Within r2SCAN meta-GGA, Ti$_{2}$TaGeSi$_{5}$ (C2) is found to have a mean bond length between the Ta site and its 10 nearest neighbours of 2.704 Å.